Computed values

Crystal & System & Method & Remark & Relaxation energy (charge -4, from the geometry of charge -5) [eV] & Huang Rhys factor (charge -4, from the geometry of charge -5) & Effective phonon energy (charge -4, along the -4/-5 configuration coordinate) [meV] & Relaxation energy (charge -5, from the geometry of charge -4) [eV] & Huang Rhys factor (charge -5, from the geometry of charge -4) & Effective phonon energy (charge -5, along the -4/-5 configuration coordinate) [meV] \\
\hline
monoclinic HfO$_{2}$ & Tc incorporated on the Hf sublattice, net spin 1 μB at charge -4 and 0 μB at charge -5 & HSE06 & one charge is never the lowest (negative U); such values missed their lab check & 0.86 & 23 & 29 & 0.81 & 22 & 28 \\